Calculated properties

Formula	Symmetry	Case	Theory	Result
CoFeNiPt	Pmm2	uniaxial [010] strain of +0.8%	GGA-PBEsol	atomic volume 12.0 A^3/atom
ordered AlP$_{0.5}$As$_{0.5}$	R3m	cell parameters taken from Ga$_{2}$PAs	GGA-PBEsol	elastic tensor component C$_{13}$ 46.87 GPa; elastic tensor component C$_{33}$ 159.1 GPa; elastic tensor component C$_{44}$ 37.38 GPa; ν$_{VRH}$ 0.284; longitudinal acoustic velocity (polycrystalline average) 6.735 km s⁻¹; transverse elastic wave velocity in the polycrystal 3.700 km s⁻¹
Co$_{3}$Fe$_{3}$Ni$_{5}$Pt	Pm	-	GGA-PBEsol	unit-cell parameter a 5.012 Å; lattice parameter b 3.513 Å; unit cell dimension c 7.891 Å; ρ 10.46 g/cm³; avg. NN distance r$_{NN}$ 2.433 Å; lattice angle β of the conventional cell 107.8 °
HfNi5	F-43m	+1.5% shear strain between [110] and [001]	GGA-PBEsol	calculated E$_{g}$ 0.00 eV